Q: What does r2SCAN ΔSCF give for H at an interstitial site complexed with a substitutional Be impurity at the B site in cubic boron arsenide (charge 0, atom: Be with 1 H at 1.40 Å and 4 As at 2.10 to 2.44 Å, part of the defect) (remark: such values missed their lab check, which had only other elements; one k-point can split like atoms by about 0.3 eV)?
A: The core-level Be 1s binding-energy shift (relative to Be on B's site at charge -1) is 1.26 eV.

Q: What does HSE06 ΔSCF on r2SCAN geometries give for a substitutional Ga impurity at the Al site complexed with a substitutional Be impurity at the Al site in aluminum nitride (AlN) (charge -1, atom: Be with 4 N at 1.82 to 1.84 Å, part of the defect) (remark: such values missed their lab check, which had only other elements)?
A: The core-level Be 1s binding-energy shift (relative to Be on Al's site at charge -1) is -0.03 eV.

Q: What does HSE06 ΔSCF on r2SCAN geometries give for a substitutional Sn impurity at the Ga site complexed with a substitutional Be impurity at the Ga site in gallium nitride (GaN) (charge 0, atom: Be with 4 N at 1.79 to 1.86 Å, part of the defect) (remark: such values missed their lab check, which had only other elements)?
A: The core-level Be 1s binding-energy shift (relative to Be on Ga's site at charge -1) is 0.46 eV.

Task: estimate the r2SCAN ΔSCF result for Be on Ga's site next to In on Ga's site in β-Ga2O3 (C2/m) (charge -1, on the Ga site with 4 O at 1.84 to 1.87 Å and the Ga site with 6 O at 1.94 to 2.07 Å, atom: Be with 4 O at 1.65 to 1.80 Å, part of the defect) (remark: such values missed their lab check, which had only other elements).
Answer: core-level Be 1s binding-energy shift (relative to Be on Ga's site at charge -1) -0.07 eV